{"formula": "reaction AlH3(N(CH3)3)* → AlH2(N(CH3)3)* + H* on Al-terminated RuAl(100) precovered with 2.5 (EtCp) per nm²", "case": "1.61 nm² cell", "xc": "harmonic transition-state theory on r2SCAN+rVV10//rev-vdW-DF2", "remark": "the same calculation in rev-vdW-DF2 missed its lab check on clean surfaces' barriers; the layer rearranges into a higher form than its reference, and a lower one may exist; the search may have missed a lower arrangement of the layer; any barrier to entering the layer is left out; may be too fast, as any rise to the separated fragments isn't counted", "log10 of the reactive uptake coefficient at 300 °C, excluding site blocking by the layer": -2.0}
{"formula": "Re_i in amorphous Ta50N32O18", "case": "relaxed from the largest voids, mean over sites", "xc": "DFT (r2SCAN)", "remark": "this method missed its lab check; a learned potential made the glass; the glass settled further at some sites; single hops understate the barrier to diffusion", "smallest single-jump activation barrier [eV]": 1.51, "solution energy at the easiest hop's saddle against bulk Re [eV]": 3.13}
{"formula": "reaction Sc(Me-amd)Cp2* → Sc(Me-amd)(Cp)* + (Cp)* on Al/Sc-terminated Al3Sc(111) precovered with 6.9 H per nm²", "case": "2.03 nm² cell, Me-amd: N,N'-dimethylacetamidinate", "xc": "harmonic transition-state theory on r2SCAN+rVV10//rev-vdW-DF2", "remark": "the same calculation in rev-vdW-DF2 missed its lab check on clean surfaces' barriers; the search may have missed a lower arrangement of the layer; the barrier may be far too high, as the top wasn't joined to the reactant; no saddle, as the path falls straight to the products; may be too fast, as any rise to the separated fragments isn't counted", "log10 of the forward rate coefficient in s⁻¹ at 200 °C": 2.7, "log10 of the forward rate coefficient in s⁻¹ at 300 °C": 4.2, "log10 of the forward rate coefficient in s⁻¹ at 400 °C": 5.2}
{"formula": "wurtzite AlN", "sg": "P63mc", "case": "Sc on Al's site next to interstitial H, in its lowest form at each charge", "xc": "DFT (r2SCAN)", "remark": "not checked against measurements", "relaxation volume at charge +1, Fermi level at the top of the valence band [Å³]": 9.0, "relaxation volume of the defect with charge +1, electron chemical potential at the CBM [Å³]": 15.8, "dE_f/dε_∥ ((001) biaxial strain, tension positive, charge state +1, E_F = E_VBM) [meV/%]": -113, "strain sensitivity of the defect formation energy under [100] uniaxial tensile stress, signed minimum over orientations (q = +1, Fermi level at VBM) [meV/%]": -48, "upper limit over orientations of the formation energy vs. tensile strain slope, uniaxial stress along [100], charge +1, Fermi energy at the valence band edge [meV/%]": -37}
{"formula": "antipolar orthorhombic Pbca Hf0.5Zr0.5O2 with a silver cation fraction of 6.25% and a compensating oxygen-vacancy concentration of 4.69% of O sites", "case": "stress-free, one quasi-random Hf15Zr15Ag2O61 cell", "xc": "r2SCAN+rVV10", "unit-cell volume per cation site [Å³]": 33.47}
{"formula": "In-Zn-O in the amorphous phase (In:Zn at. ratio 1:1)", "case": "O atom (bonded to 1 In and 3 Zn; 2.86 Å from the defect) at an O vacancy (charge +2; the missing O was bonded to 4 In; nearest metals In at 2.6 Å, In at 2.7 Å, In at 2.7 Å, In at 2.8 Å and Zn at 3.4 Å)", "xc": "HSE06 on r2SCAN geometries", "remark": "such values missed their lab check; a learned potential made the glass; includes a lasting rearrangement of the glass", "C_Q(¹⁷O) [MHz]": -4.30}
{"formula": "Al-for-Si substitution at the coincidence interface of O-terminated α-quartz SiO2(0001) on tetragonal MoSi2(110)", "case": "one solute atom per 1.59 nm², matched at 9:7 surface cells, rotated by 19°, SiO2 strained by 4.4% and 4%", "xc": "RPBE", "remark": "the same calculation in r2SCAN missed its lab check; an idealized interface, with no sites tried inside the SiO2; the partner has distorted; the conductor would break within itself first; the fracture surfaces are metastable; the bare oxygen-rich face may have a lower form", "Δ(2γ_int) per solute atom in the Rice-Wang model, solute on the MoSi2 fracture surface (negative = embrittling) [eV]": 0.61}
{"formula": "a 3-atom Mg cluster on Rh(111)", "case": "lowest form found, unreacted with the surface", "xc": "RPBE", "remark": "the same calculation in r2SCAN+rVV10 missed its lab check", "E_b/n relative to isolated adatoms (positive = attractive) [eV]": 0.01, "energy cost of splitting off one atom as an isolated adatom [eV]": 0.06, "ΔE per atom relative to bulk metal [eV]": -0.76, "cluster binding energy per atom with respect to atoms in vacuum (> 0 if bound) [eV]": 2.09}
{"formula": "amorphous oxide with a metal composition of In:Ga:Zn = 2:3:1", "case": "Ga atom (bonded to 4 O; 3.08 Å from the defect) at an O vacancy holding two H (charge 0; as two H on metals; the missing O was bonded to 2 In and 2 Ga; nearest metals Ga at 2.2 Å, In at 2.3 Å, In at 2.4 Å, Ga at 2.5 Å and In at 3.4 Å)", "xc": "DFT (r2SCAN)", "remark": "such values missed their lab check; a learned potential made the glass", "C_Q(⁷¹Ga) [MHz]": 13.0, "EFG tensor asymmetry": 0.77}
{"formula": "hydroxylated α-cristobalite SiO2(101) (single silanols, 4.9 OH/nm²)", "case": "reaction O-H* + SiH3Cl → O-SiH3* + HCl (first ligand exchange), 1.63 nm² cell", "xc": "HSE06-D3(BJ)//r2SCAN+rVV10 with a CCSD(T) cluster correction", "remark": "r2SCAN+rVV10 missed its lab check on barriers", "energy barrier relative to the adsorbed reactants [eV]": 0.87, "transition-state energy relative to the separated reactants [eV]": 0.46, "back-reaction barrier from the surface-bound products [eV]": 0.90, "overall barrier for reaction and desorption, taken as the largest uphill energy difference from any earlier to any later state [eV]": 0.87}
{"formula": "hafnium orthosilicate", "sg": "#141", "case": "Ge on the Hf site, net spin 1 μB at charge +1 and 0 μB at charge 0", "xc": "HSE06 + one-dimensional multiphonon theory", "remark": "from an extrapolated curve; other routes probably dominate; such values missed their lab check badly, and real capture can be far faster", "σ_p (direct multiphonon, 300 K, q = 0) [cm²]": 3e-18, "σ_p (direct multiphonon, 150 K, q = 0) [cm²]": 3.5e-18, "σ_p (direct multiphonon, 450 K, q = 0) [cm²]": 2.9e-18, "hole capture coefficient C_p at 300 K by direct multiphonon capture, initial charge state 0 [cm³/s]": 1.9e-11, "E_a(σ_p) near 300 K, q = 0 before capture [eV]": 0.00}
{"formula": "molybdenum", "sg": "#229", "case": "random distribution of I on the Mo sublattice, 6.0 per 100 lattice sites", "xc": "DFT (PBEsol)", "typical spacing from one iodine atom to the closest other iodine atom [Å]": 3.38, "typical separation of I from its nearest Mo neighbour [Å]": 2.69, "typical spacing from one molybdenum atom to the closest other molybdenum atom [Å]": 2.66}
{"formula": "hafnium zirconate", "sg": "#7", "case": "Si on the Hf site, polar orthorhombic phase, Hf and Zr in alternate (001) planes, charge -1, C1 symmetry, local vibrational mode: the only one, mainly a stretch of O-Si", "xc": "DFT (r2SCAN)", "remark": "its lab check passed, but had no case like this", "harmonic vibrational frequency shift on substituting ³⁰Si for the defect's ²⁸Si [1/cm]": -5.5, "¹⁶O → ¹⁸O isotope shift of the harmonic frequency for an O atom 1.67 Å from the defect Si atom [1/cm]": -28.0}
{"formula": "monoclinic HfO2", "sg": "P21/c", "case": "Os on Hf's site, charge +2, spin 1, about C1 symmetry", "xc": "hybrid DFT (HSE06)", "combined contribution of all hafnium atoms to the net spin magnetisation [electrons]": 0.02, "combined contribution of all oxygen atoms to the net spin magnetisation [electrons]": 0.63, "combined contribution of all osmium atoms to the net spin magnetisation [electrons]": 1.35}
{"formula": "NH2/NH-terminated β-Si3N4(0001) with 6.0 NH2 nm⁻² and 6.0 NH nm⁻²", "case": "N atom (in C6H18N3Zr; bonded to 2 C and Zr; one of 2 alike) of the adsorbed product of the step N-Zr(NEtMe)3* + NH3 → N-Zr(NH2)(NEtMe)2* + HNEtMe (earlier: Zr(NEtMe)4 binds at N-H and loses NEtMe as HNEtMe), coverage 0.67 per nm²", "xc": "PBEsol ΔSCF on r2SCAN+rVV10 geometries", "remark": "not checked against measurements; the product may have lower forms", "N 1s core-level shift (CLS) referenced to N bonded to 2 C and Zr in a free Zr(NMeEt)4 molecule [eV]": -1.56}
{"formula": "aqueous Sn-O scission with HCl as the etching species (Sn(OH)2F-OSn(OH)3 cluster for SnO2)", "case": "3 further explicit waters, etchant at 1 mol/L, its parts already together, a path on which the metal first binds the new group", "xc": "PBE0-D3(BJ)/SMD//B3LYP-D4", "remark": "this method missed its lab check; includes the metal's uptake of water; the metal may hold too few waters; forms with a further bridge, which can be much lower, were left out", "reactant-complex free energy at 25 °C, referenced to the free reactants [kJ/mol]": -84.7, "activation free energy from the separated reactants to the first transition state (Sn–Cl bond formation) at 25 °C [kJ/mol]": -65.2, "Gibbs energy with respect to the infinitely separated reactants of the intermediate with the bond intact and a new group other than water coordinated to the metal at 25 °C [kJ/mol]": -127.0, "Gibbs free energy of TS2 (Sn–O bond cleavage) relative to the separated reactants at 25 °C [kJ/mol]": -80.8, "relative Gibbs energy of the post-reaction complex (25 °C, separated reactants as zero) [kJ/mol]": -104.0}
{"formula": "BSG (Si30B8O72, B:Si = 4:15)", "case": "one He atom, at one cell's bottleneck, in a ring of 6 Si, 2 B and 8 O atoms, centred 2.07 Å from the nearest atom of the undisturbed glass, closest contact He to O 2.26 Å, at the transition state", "xc": "r2SCAN+rVV10", "remark": "the glass is a bond-switching model", "ω_harm of the guest (highest mode, fixed host) [1/cm]": 480, "ω_harm of the guest (2nd highest mode, fixed host) [1/cm]": 210}
{"formula": "N2H4(ads) → NH2NH(ads) + H(ads) on Ru(0001) with 1.3 nm⁻² of preadsorbed hexafluoroacetylacetonate", "case": "1.59 nm² cell, hfac: hexafluoroacetylacetonate", "xc": "harmonic transition-state theory on optB88-vdW//rev-vdW-DF2", "remark": "the same calculation in rev-vdW-DF2 missed its lab check on clean surfaces' barriers", "log10 of the forward rate coefficient in s⁻¹ at 200 °C": 3.0, "log10 of the forward rate coefficient in s⁻¹ at 300 °C": 4.8, "log10 of the forward rate coefficient in s⁻¹ at 400 °C": 6.2, "log10 of the reverse rate constant in s⁻¹ at 300 °C, per site at unit coverages": 0.6}
{"formula": "the reaction N2O* → N2* + O* on Pt(111)", "xc": "optB88-vdW//rev-vdW-DF2", "remark": "not checked against measurements", "reaction energy with each species adsorbed separately [eV]": -1.76}
{"formula": "otherwise clean GaAs(110)", "case": "reaction H* + H* → H2(g) (recombinative desorption) at two bonded surface atoms (Ga-H and P-H), 1.35 nm² cell", "xc": "transition-state theory on r2SCAN+rVV10", "remark": "this method missed its lab check on barriers; a higher saddle may lie on the way", "log k (base 10, s⁻¹), 400 °C": 1.1, "log k (base 10, s⁻¹), 550 °C": 3.3, "log k (base 10, s⁻¹), 700 °C": 4.9}
{"formula": "cassiterite (stannic oxide)", "case": "Mo on the Sn site, net spin 0 μB at charge +2 and 1 μB at charge +1", "xc": "HISS", "remark": "this method missed its lab check", "charge-state transition level (2+/1+) referenced to the VBM [eV]": 1.48, "charge-state transition level (2+/1+) under the CBM [eV]": 2.57}
{"formula": "bare Cu(111) surface", "case": "Zr atom (bonded to 4 N, and to Cu of the surface) of intact adsorbed Zr(NMe2)4, coverage 0.67 per nm²", "xc": "PBEsol ΔSCF on r2SCAN+rVV10 geometries", "remark": "not checked against measurements; less sure for a transition metal in a compound", "core-level Zr 3d5/2 binding-energy shift (relative to Zr bonded to 4 N in gaseous Zr(NMe2)4, after adding the adsorbate-free surface's work function) [eV]": 0.09}
{"formula": "Sb-doped 2H-MoS2 (P63/mmc) with 1% of S sites substituted (3.7×10²⁰ cm⁻³)", "case": "bulk layered crystal, periodic array of neutral dopants, at the undoped r2SCAN+rVV10 lattice, no spin-orbit coupling", "xc": "LAK on r2SCAN+rVV10 geometries", "remark": "the same calculation in HSE06 missed its lab check", "calculated shift in bandgap energy from the undoped to the doped crystal (host-like band edges) [eV]": -0.043}
{"formula": "TiO2(101) (anatase, clean surface)", "case": "Si atom (bonded to N and 3 C) of intact adsorbed SiMe3(NMe2), coverage 0.86 per nm²", "xc": "HSE06 ΔSCF on r2SCAN+rVV10 geometries", "remark": "its lab check passed, but had no case like this", "binding energy E_b of the silicon 2p3/2 level with respect to the vacuum level of the surface without adsorbates (calibrated to one measured line) [eV]": 106.20}
{"formula": "Ge(111), with one H on each top Ge atom", "case": "etch step (*Ge)SiCl3 + Cl(g) → *Ge• + SiCl4(g) (Cl• breaking the last Si-Ge back bond, from the Si side), 1.25 nm² cell", "xc": "rev-vdW-DF2//r2SCAN+rVV10", "remark": "not checked against measurements; without the halogen atom's spin-orbit coupling", "best-site net reaction energy including product desorption, relative to the separated reactants [eV]": -1.76}
{"formula": "α-gallium(III) nitride", "case": "complex of a Ga vacancy and B on the Ga site, charge 0, C1 symmetry, local vibrational mode: the highest of 6", "xc": "PBEsol at r2SCAN's lattice", "remark": "the ground state's spin is unsure", "ν_harm [1/cm]": 816}
{"formula": "an adlayer of atomic F on Al-terminated Ni2Al3(10-11)", "case": "1.21 nm² cell", "xc": "optB88-vdW//rev-vdW-DF2", "remark": "not checked against measurements; the surface itself rearranges", "E_form per adsorbate (mean, 6.6 nm⁻², F2(g) reference) [eV]": -4.72, "E_form per adsorbate (mean, 8.3 nm⁻², F2(g) reference) [eV]": -4.72, "E_form per adsorbate (mean, 10.8 nm⁻², F2(g) reference) [eV]": -4.69, "E_form per adsorbate (mean, 12.4 nm⁻², F2(g) reference) [eV]": -4.67, "E_form per adsorbate (mean, 17.4 nm⁻², F2(g) reference) [eV]": -4.58}
{"formula": "non-crystalline Ga2O3", "case": "O atom (bonded to 3 Ga; 2.83 Å from the defect) at an O vacancy with one H 2.9 Å away (charge -1; as H on metal; the missing O was bonded to 3 Ga; the metals nearest to the vacant site are Ga at 1.3 Å, Ga at 1.6 Å, Ga at 2.6 Å, Ga at 3.5 Å and Ga at 3.5 Å)", "xc": "DFT (r2SCAN)", "remark": "not checked against measurements; a learned potential made the glass; metals trap two of the electrons; without the cell's charged background, about 0.2 eV higher per unit of positive charge; with the core hole its sign may differ", "ΔE_B(O 1s, initial state) with respect to the pristine-film O average [eV]": -0.85, "defect-induced initial-state shift in the O 1s binding energy of the same atom [eV]": -0.41}
{"formula": "SiO2 on the polar planes of GaN", "case": "N atom (bonded to 1 Si at 1.70 Å and 3 Ga at 2.03 to 2.08 Å; bonded to the added Si; 1.3 Å into the GaN from the interface at the Ga face (0001) of GaN) at a Ga dangling bond (backed by three N) with Si in place of the Ga (charge +2; 1.3 Å into the GaN from the interface at the Ga face (0001) of GaN) in a stack", "xc": "r2SCAN ΔSCF on HSE06 geometries", "remark": "atoms' shifts narrowly missed their lab check; one small model of the interface", "N 1s CLS vs. the same atom with the defect absent [eV]": 1.80}
{"formula": "Si-C bond-breaking step in wet etching of low-k OSG (modeled by the SiF3-CH3 cluster) by aqueous F⁻", "case": "6 further explicit waters, etchant at 1 mol/L, associative path", "xc": "ωB97M-V/SMD//B3LYP-D4", "remark": "this method missed its lab check; the change with temperature is unreliable", "Gibbs free energy barrier at 80 °C (largest rise from the reactants or any preceding minimum) [kJ/mol]": 124.9, "log10 of the Eyring rate constant per bond (s⁻¹) at 80 °C and 1 M etchant": -5.6}
{"formula": "ZnEt2 adsorbed on bare tetragonal W2N(001), of the β-Mo2N type", "case": "coverage 0.68 per nm², intact", "xc": "r2SCAN+rVV10", "remark": "the surface is metastable, as it has a lower form; at best metastable, as a reacted form is lower in r2SCAN+rVV10", "shortest Zn-W bond length between adsorbate and surface [Å]": 2.65, "shortest C-W bond length between adsorbate and surface [Å]": 2.54, "shortest H-W bond length between adsorbate and surface [Å]": 2.23, "largest adsorption-induced change in Zn-C bond length [Å]": 0.140, "largest adsorption-induced change in C-H bond length [Å]": 0.017}
{"formula": "tantalum diboride", "sg": "#191", "case": "interstitial Mn atom", "xc": "DFT (r2SCAN)", "remark": "not checked against measurements; the ideal crystal is unstable in this method; it pushes an atom of B off its site", "dissolution energy of Mn, referenced to bulk Mn [eV]": 5.51}